crystal	space group	system	functional	remark	result	lab value
Ti₄TaCo₃	P4/mmm, tetragonal	-	r2SCAN	-	lowest optical-branch frequency at the BZ center (negative for an imaginary mode) 70.00 cm^-1	-
Gd₃GaO	Pm3̄m, cubic	uniaxial ε_[001] = -3.6%, ε_⊥ = 0	MACE-MPA-0 (machine-learned potential)	not the ground state	lowest optical-branch frequency at the BZ center (negative for an imaginary mode) 75.86 cm^-1	-
AgTaCl6	R-3	-	r2SCAN	-	lowest optical-branch frequency at the BZ center (negative for an imaginary mode) 47.58 cm^-1	-
YScGe	P4/nmm, tetragonal	-	HSE06	-	lowest optical-branch frequency at the BZ center (negative for an imaginary mode) 101.2 cm^-1	-
In₃NbTe₂	I4/mmm, tetragonal	-	PBEsol	-	lowest optical-branch frequency at the BZ center (negative for an imaginary mode) -48.90 cm^-1	-
CoPdAgIn	Pmmm, orthorhombic	strained +4.5% in shear between [001] and [010]	PBEsol	doubtful: it relaxed to a cell whose proportions differ from the given one's by over 8%	lowest optical-branch frequency at the BZ center (negative for an imaginary mode) 81.47 cm^-1	-
WAs₂	C2/m, monoclinic	+3% [010] uniaxial strain	PBEsol	-	lowest optical-branch frequency at the BZ center (negative for an imaginary mode) 119.6 cm^-1	-
AlBNSb	Pmm2, orthorhombic	-	PBEsol	-	lowest optical-branch frequency at the BZ center (negative for an imaginary mode) 127.9 cm^-1	-
TiHf3SSe7	P3m1	-	r2SCAN+D3(BJ)	-	lowest optical-branch frequency at the BZ center (negative for an imaginary mode) 15.32 cm^-1	-
K₂MgSiS₄	I4̄2m, tetragonal	-	PBEsol	-	lowest optical-branch frequency at the BZ center (negative for an imaginary mode) 87.34 cm^-1	-
orthorhombic KNbO₃	-	+1.6% (010) biaxial strain	PBEsol	-	lowest optical-branch frequency at the BZ center (negative for an imaginary mode) -178.9 cm^-1; mean electronic dielectric constant ε_∞ 5.503; zero-frequency electronic refractive index (directional average) 2.346	unstrained KNbO3 (Amm2): electronic permittivity = 4.69, refractive index = 2.2 (single crystal, at 633 nm)
NbWTiO₉	P3m1, trigonal	-	PET-OMat-S (machine-learned potential)	-	lowest optical-branch frequency at the BZ center (negative for an imaginary mode) -54.34 cm^-1	-
Hf2AlC MAX phase	P63/mmc	-	r2SCAN	-	lowest optical-branch frequency at the BZ center (negative for an imaginary mode) 54.47 cm^-1	-
ordered CdS₀.₆Se₀.₂Te₀.₂	Imm2, orthorhombic	-	PET-OMAD-S (machine-learned potential)	-	lowest optical-branch frequency at the BZ center (negative for an imaginary mode) 28.14 cm^-1; mean κ_lat (T = 300 K) 4.287 W/(m K); lattice thermal conductivity (κ_xx + κ_yy + κ_zz)/3 at room temperature with one isotope per element 4.353 W/(m K)	-
Hf3Pb	Pm-3m	-	HISS	-	lowest optical-branch frequency at the BZ center (negative for an imaginary mode) 94.48 cm^-1	-
RbLiWO4	I-4	-2.4% uniaxial strain along [001]	PET-OMAD-S (machine-learned potential)	-	lowest optical-branch frequency at the BZ center (negative for an imaginary mode) 74.88 cm^-1	-